First-principles data

A vacancy of B in BN in F-43m (charge -1, spin 1, about Cs symmetry, nucleus: B with 4 N at 1.52 to 1.59 Å, 1.52 Å from the atom with the most spin, mean of 4 alike) was studied in DFT-HSE06 (remark: in a test radical the isotropic part was over 25% off the all-electron value), where its smallest-magnitude principal value of the ¹¹B hyperfine tensor equals -5.60 MHz, its intermediate-magnitude principal value of the ¹¹B hyperfine tensor equals -9.66 MHz, its largest-magnitude principal value of the ¹¹B hyperfine tensor equals -10.4 MHz and its part of the ¹¹B hyperfine constant a$_{iso}$ due to core-electron spin polarization equals 0.87 MHz.